Relaxed structures from a DFT study of CHOH adsorbed on Ir(111) precovered with 7.8 Cl per nm²

They can include metastable forms and reference structures, such as a clean host or a free molecule. Learned potentials proposed many of the starting structures, and made any amorphous part.

A slab (CCl8H2Ir96O), relaxed in rev-vdW-DF2 with the first 64 atoms held:
108
Lattice="10.9144 0 0 -5.4572 9.4522 0 0 0 27.5" pbc="T T F"
Ir 1.364 0.788 6
Ir 4.093 0.788 6
Ir 6.822 0.788 6
Ir 9.55 0.788 6
Ir 0 3.151 6
Ir 2.729 3.151 6
Ir 5.457 3.151 6
Ir 8.186 3.151 6
Ir -1.364 5.514 6
Ir 1.364 5.514 6
Ir 4.093 5.514 6
Ir 6.822 5.514 6
Ir -2.729 7.877 6
Ir 0 7.877 6
Ir 2.729 7.877 6
Ir 5.457 7.877 6
Ir 0 0 8.228
Ir 2.729 0 8.228
Ir 5.457 0 8.228
Ir 8.186 0 8.228
Ir -1.364 2.363 8.228
Ir 1.364 2.363 8.228
Ir 4.093 2.363 8.228
Ir 6.822 2.363 8.228
Ir -2.729 4.726 8.228
Ir 0 4.726 8.228
Ir 2.729 4.726 8.228
Ir 5.457 4.726 8.228
Ir -4.093 7.089 8.228
Ir -1.364 7.089 8.228
Ir 1.364 7.089 8.228
Ir 4.093 7.089 8.228
Ir 0 1.575 10.456
Ir 2.729 1.575 10.456
Ir 5.457 1.575 10.456
Ir 8.186 1.575 10.456
Ir -1.364 3.938 10.456
Ir 1.364 3.938 10.456
Ir 4.093 3.938 10.456
Ir 6.822 3.938 10.456
Ir -2.729 6.301 10.456
Ir 0 6.301 10.456
Ir 2.729 6.301 10.456
Ir 5.457 6.301 10.456
Ir -4.093 8.665 10.456
Ir -1.364 8.665 10.456
Ir 1.364 8.665 10.456
Ir 4.093 8.665 10.456
Ir 1.364 0.788 12.684
Ir 4.093 0.788 12.684
Ir 6.822 0.788 12.684
Ir 9.55 0.788 12.684
Ir 0 3.151 12.684
Ir 2.729 3.151 12.684
Ir 5.457 3.151 12.684
Ir 8.186 3.151 12.684
Ir -1.364 5.514 12.684
Ir 1.364 5.514 12.684
Ir 4.093 5.514 12.684
Ir 6.822 5.514 12.684
Ir -2.729 7.877 12.684
Ir 0 7.877 12.684
Ir 2.729 7.877 12.684
Ir 5.457 7.877 12.684
Ir 2.714 0.007 14.887
Ir 10.907 0 14.938
Ir -1.342 2.361 14.938
Ir 4.088 2.377 14.934
Ir 6.827 2.371 14.873
Ir -2.702 4.733 14.893
Ir 5.463 4.713 14.936
Ir -4.092 7.086 14.854
Ir -1.358 7.095 14.931
Ir 1.367 7.069 14.938
Ir 4.096 7.063 14.894
Ir -0.003 9.442 14.868
Ir 2.743 9.444 14.87
Ir 1.369 2.372 14.965
Ir 0.017 4.722 14.97
Ir 2.729 4.717 14.963
Ir 8.214 1.545 17.034
Ir 5.479 1.596 17.027
Ir -2.726 6.323 17.042
Ir 5.489 6.282 17.044
Ir -4.11 8.645 17.046
Ir 1.342 8.654 17.026
Ir -0.009 1.55 17.15
Ir 2.739 1.55 17.088
Ir -1.356 3.947 17.109
Ir 6.863 3.942 17.081
Ir 2.741 6.288 17.111
Ir 4.098 8.624 17.084
Ir -1.382 8.676 17.072
Ir 4.129 3.925 17.152
Ir -0.001 6.318 17.151
Ir 1.371 3.922 17.356
Cl 6.823 0.785 18.976
Cl -4.085 7.078 19.045
Cl 3.431 0.441 19.146
Cl 8.231 3.897 19.149
Cl 3.361 7.46 19.148
C 1.527 3.658 19.278
Cl -0.181 1.249 19.459
Cl 4.459 3.965 19.461
Cl -0.26 6.752 19.472
H 2.051 2.762 19.638
H 0.618 5.205 19.999
O 1.112 4.354 20.274

A slab (CCl8H2Ir96O), relaxed in rev-vdW-DF2 with the first 64 atoms held:
108
Lattice="10.9144 0 0 -5.4572 9.4522 0 0 0 27.5" pbc="T T F"
Ir 1.364 0.788 6
Ir 4.093 0.788 6
Ir 6.822 0.788 6
Ir 9.55 0.788 6
Ir 0 3.151 6
Ir 2.729 3.151 6
Ir 5.457 3.151 6
Ir 8.186 3.151 6
Ir -1.364 5.514 6
Ir 1.364 5.514 6
Ir 4.093 5.514 6
Ir 6.822 5.514 6
Ir -2.729 7.877 6
Ir 0 7.877 6
Ir 2.729 7.877 6
Ir 5.457 7.877 6
Ir 0 0 8.228
Ir 2.729 0 8.228
Ir 5.457 0 8.228
Ir 8.186 0 8.228
Ir -1.364 2.363 8.228
Ir 1.364 2.363 8.228
Ir 4.093 2.363 8.228
Ir 6.822 2.363 8.228
Ir -2.729 4.726 8.228
Ir 0 4.726 8.228
Ir 2.729 4.726 8.228
Ir 5.457 4.726 8.228
Ir -4.093 7.089 8.228
Ir -1.364 7.089 8.228
Ir 1.364 7.089 8.228
Ir 4.093 7.089 8.228
Ir 0 1.575 10.456
Ir 2.729 1.575 10.456
Ir 5.457 1.575 10.456
Ir 8.186 1.575 10.456
Ir -1.364 3.938 10.456
Ir 1.364 3.938 10.456
Ir 4.093 3.938 10.456
Ir 6.822 3.938 10.456
Ir -2.729 6.301 10.456
Ir 0 6.301 10.456
Ir 2.729 6.301 10.456
Ir 5.457 6.301 10.456
Ir -4.093 8.665 10.456
Ir -1.364 8.665 10.456
Ir 1.364 8.665 10.456
Ir 4.093 8.665 10.456
Ir 1.364 0.788 12.684
Ir 4.093 0.788 12.684
Ir 6.822 0.788 12.684
Ir 9.55 0.788 12.684
Ir 0 3.151 12.684
Ir 2.729 3.151 12.684
Ir 5.457 3.151 12.684
Ir 8.186 3.151 12.684
Ir -1.364 5.514 12.684
Ir 1.364 5.514 12.684
Ir 4.093 5.514 12.684
Ir 6.822 5.514 12.684
Ir -2.729 7.877 12.684
Ir 0 7.877 12.684
Ir 2.729 7.877 12.684
Ir 5.457 7.877 12.684
Ir 0.023 0.011 14.894
Ir 2.742 0.002 14.936
Ir -1.347 2.371 14.938
Ir 4.078 2.361 14.934
Ir 6.827 2.371 14.868
Ir 5.443 4.735 14.887
Ir 8.183 4.718 14.931
Ir -4.091 7.09 14.854
Ir -1.358 7.062 14.892
Ir 1.376 7.071 14.938
Ir 4.088 7.096 14.938
Ir -0.005 9.444 14.873
Ir 2.742 9.444 14.87
Ir 1.371 2.367 14.963
Ir 0.012 4.714 14.97
Ir 2.723 4.718 14.965
Ir 5.449 1.547 17.027
Ir 8.182 1.6 17.026
Ir -2.747 6.289 17.041
Ir 5.464 6.327 17.047
Ir -4.061 8.647 17.044
Ir 1.403 8.656 17.034
Ir 0.016 1.572 17.111
Ir 4.119 3.942 17.088
Ir 6.801 3.948 17.072
Ir -0.005 6.29 17.109
Ir -1.349 8.627 17.081
Ir 4.129 8.682 17.084
Ir 2.756 1.551 17.151
Ir -1.38 3.932 17.151
Ir 2.744 6.323 17.15
Ir 1.38 3.941 17.355
Cl 6.824 0.788 18.976
Cl -4.086 7.089 19.046
Cl 10.225 0.45 19.147
Cl 5.427 3.897 19.146
Cl -0.627 7.465 19.149
C 1.688 3.935 19.277
Cl 2.889 1.245 19.46
Cl -1.886 3.94 19.471
Cl 2.918 6.621 19.459
H 2.725 3.931 19.638
H -0.107 3.943 20
O 0.877 3.941 20.274

A slab (CCl8H2Ir96O), relaxed in rev-vdW-DF2 with the first 64 atoms held:
108
Lattice="10.9144 0 0 -5.4572 9.4522 0 0 0 27.5" pbc="T T F"
Ir 1.364 0.788 6
Ir 4.093 0.788 6
Ir 6.822 0.788 6
Ir 9.55 0.788 6
Ir 0 3.151 6
Ir 2.729 3.151 6
Ir 5.457 3.151 6
Ir 8.186 3.151 6
Ir -1.364 5.514 6
Ir 1.364 5.514 6
Ir 4.093 5.514 6
Ir 6.822 5.514 6
Ir -2.729 7.877 6
Ir 0 7.877 6
Ir 2.729 7.877 6
Ir 5.457 7.877 6
Ir 0 0 8.228
Ir 2.729 0 8.228
Ir 5.457 0 8.228
Ir 8.186 0 8.228
Ir -1.364 2.363 8.228
Ir 1.364 2.363 8.228
Ir 4.093 2.363 8.228
Ir 6.822 2.363 8.228
Ir -2.729 4.726 8.228
Ir 0 4.726 8.228
Ir 2.729 4.726 8.228
Ir 5.457 4.726 8.228
Ir -4.093 7.089 8.228
Ir -1.364 7.089 8.228
Ir 1.364 7.089 8.228
Ir 4.093 7.089 8.228
Ir 0 1.575 10.456
Ir 2.729 1.575 10.456
Ir 5.457 1.575 10.456
Ir 8.186 1.575 10.456
Ir -1.364 3.938 10.456
Ir 1.364 3.938 10.456
Ir 4.093 3.938 10.456
Ir 6.822 3.938 10.456
Ir -2.729 6.301 10.456
Ir 0 6.301 10.456
Ir 2.729 6.301 10.456
Ir 5.457 6.301 10.456
Ir -4.093 8.665 10.456
Ir -1.364 8.665 10.456
Ir 1.364 8.665 10.456
Ir 4.093 8.665 10.456
Ir 1.364 0.788 12.684
Ir 4.093 0.788 12.684
Ir 6.822 0.788 12.684
Ir 9.55 0.788 12.684
Ir 0 3.151 12.684
Ir 2.729 3.151 12.684
Ir 5.457 3.151 12.684
Ir 8.186 3.151 12.684
Ir -1.364 5.514 12.684
Ir 1.364 5.514 12.684
Ir 4.093 5.514 12.684
Ir 6.822 5.514 12.684
Ir -2.729 7.877 12.684
Ir 0 7.877 12.684
Ir 2.729 7.877 12.684
Ir 5.457 7.877 12.684
Ir 2.726 0.004 14.946
Ir 5.441 -0.001 14.885
Ir -1.347 2.371 14.877
Ir 6.815 2.366 14.905
Ir 8.181 4.725 14.876
Ir -1.359 7.084 14.861
Ir 1.369 7.085 14.938
Ir 4.091 7.071 14.937
Ir 6.816 7.078 14.875
Ir 2.729 9.439 14.864
Ir -5.438 9.45 14.877
Ir 1.39 2.372 14.97
Ir 4.092 2.371 14.962
Ir 0.018 4.718 14.953
Ir 2.736 4.722 14.981
Ir 5.449 4.719 14.956
Ir 8.205 1.576 16.997
Ir -2.72 6.291 17.001
Ir 4.087 8.659 17.031
Ir 0.025 1.573 17.067
Ir 5.473 1.553 17.074
Ir -1.38 3.95 17.082
Ir 6.839 3.936 17.092
Ir -0.011 6.301 17.078
Ir 5.47 6.292 17.101
Ir -4.082 8.626 17.082
Ir -1.38 8.632 17.061
Ir 1.357 8.676 17.066
Ir 2.735 1.547 17.162
Ir 1.355 3.937 17.173
Ir 2.734 6.326 17.153
Ir 4.129 3.922 17.361
Cl 9.686 0.763 18.999
Cl 6.285 0.528 19.132
Cl -1.055 7.188 19.093
Cl 6.235 7.383 19.148
Cl 8.139 3.953 19.16
C 4.429 3.726 19.263
Cl 0.937 3.939 19.448
Cl 2.74 1.167 19.456
Cl 2.635 6.837 19.462
H 4.972 2.839 19.626
H 3.604 5.316 19.991
O 4.142 4.489 20.258

A slab (Cl8Ir96), relaxed in rev-vdW-DF2 with the first 64 atoms held:
104
Lattice="10.9144 0 0 -5.4572 9.4522 0 0 0 27.5" pbc="T T F"
Ir 1.364 0.788 6
Ir 4.093 0.788 6
Ir 6.822 0.788 6
Ir 9.55 0.788 6
Ir 0 3.151 6
Ir 2.729 3.151 6
Ir 5.457 3.151 6
Ir 8.186 3.151 6
Ir -1.364 5.514 6
Ir 1.364 5.514 6
Ir 4.093 5.514 6
Ir 6.822 5.514 6
Ir -2.729 7.877 6
Ir 0 7.877 6
Ir 2.729 7.877 6
Ir 5.457 7.877 6
Ir 0 0 8.228
Ir 2.729 0 8.228
Ir 5.457 0 8.228
Ir 8.186 0 8.228
Ir -1.364 2.363 8.228
Ir 1.364 2.363 8.228
Ir 4.093 2.363 8.228
Ir 6.822 2.363 8.228
Ir -2.729 4.726 8.228
Ir 0 4.726 8.228
Ir 2.729 4.726 8.228
Ir 5.457 4.726 8.228
Ir -4.093 7.089 8.228
Ir -1.364 7.089 8.228
Ir 1.364 7.089 8.228
Ir 4.093 7.089 8.228
Ir 0 1.575 10.456
Ir 2.729 1.575 10.456
Ir 5.457 1.575 10.456
Ir 8.186 1.575 10.456
Ir -1.364 3.938 10.456
Ir 1.364 3.938 10.456
Ir 4.093 3.938 10.456
Ir 6.822 3.938 10.456
Ir -2.729 6.301 10.456
Ir 0 6.301 10.456
Ir 2.729 6.301 10.456
Ir 5.457 6.301 10.456
Ir -4.093 8.665 10.456
Ir -1.364 8.665 10.456
Ir 1.364 8.665 10.456
Ir 4.093 8.665 10.456
Ir 1.364 0.788 12.684
Ir 4.093 0.788 12.684
Ir 6.822 0.788 12.684
Ir 9.55 0.788 12.684
Ir 0 3.151 12.684
Ir 2.729 3.151 12.684
Ir 5.457 3.151 12.684
Ir 8.186 3.151 12.684
Ir -1.364 5.514 12.684
Ir 1.364 5.514 12.684
Ir 4.093 5.514 12.684
Ir 6.822 5.514 12.684
Ir -2.729 7.877 12.684
Ir 0 7.877 12.684
Ir 2.729 7.877 12.684
Ir 5.457 7.877 12.684
Ir 2.716 0.001 14.889
Ir 10.908 0.002 14.946
Ir -1.356 2.355 14.94
Ir 1.371 2.354 14.941
Ir 4.099 2.369 14.937
Ir 6.826 2.37 14.88
Ir -2.714 4.737 14.887
Ir -0.001 4.723 14.941
Ir 2.739 4.728 14.944
Ir 5.463 4.714 14.945
Ir -4.089 7.088 14.858
Ir -1.353 7.096 14.945
Ir 1.363 7.086 14.939
Ir 4.103 7.072 14.887
Ir -0.005 9.442 14.876
Ir 2.741 9.446 14.876
Ir 8.217 1.543 17.046
Ir 5.478 1.601 17.037
Ir 1.335 8.653 17.039
Ir 2.727 1.565 17.104
Ir -1.357 3.95 17.104
Ir 1.373 3.935 17.077
Ir 6.852 3.944 17.091
Ir -2.722 6.326 17.05
Ir 2.748 6.291 17.11
Ir 5.49 6.281 17.051
Ir -4.111 8.648 17.055
Ir 4.102 8.635 17.087
Ir -1.378 8.673 17.094
Ir 0.006 1.576 17.164
Ir 4.099 3.928 17.164
Ir 0.014 6.293 17.164
Cl 6.826 0.783 18.982
Cl -4.088 7.078 19.049
Cl 3.452 0.417 19.134
Cl 8.201 3.894 19.134
Cl 3.379 7.497 19.133
Cl 0.008 1.535 19.472
Cl 4.138 3.944 19.473
Cl -0.013 6.306 19.473
